Simulation summary

a (100)-oriented MnFeCoNi surface in I-4m2, no. 119 (6.9 Å thick) was studied in DFT (r2SCAN) (remark: doubtful), where its work function equals 4.60 eV.